| Formula | Space group | System | Theory | Remark | ΔE_sub [eV] |
|---|---|---|---|---|---|
| cubic ScBa₂AsO₆ | Fm3̄m | S_O, substituted fraction x = 1/24 | rMS-RPBEl | doubtful: it includes the strain energy of another functional's geometry | 4.02 |
| rhombohedral ZnPd₄Sc₂Y | R3̄m | Lu_Y, substituted fraction x = 1/4 | r2SCAN+SOC | - | -0.12 |